DFT (LDA) run on Ti2PdPtGeSi (space group Pmm2), periodic 1/1 multilayer (remark: doubtful) finished: CBM effective mass = 0.52 m_0
DFT (LDA) run on cadmium difluoride (CdF2), isolated sheet finished: calculated E_gap = 3.60 eV
MACE-MPA-0 (machine-learned potential) run on HfTiMo2CN3 (space group P3m1), periodic 2/2 multilayer finished: atomic volume = 10.7 Å^3/atom
DFT-PBE run on FePtPdNi (space group Pmmm) finished: heat of formation = -0.14 eV per atom